Simulation summary

Calculations on CuNbS2 [P63/mmc] with r2SCAN yield a bulk modulus of 110 GPa.
Calculations on the (02-21) surface of Zr2NiAl3 [R-3m] with r2SCAN yield a work function of 3.94 eV.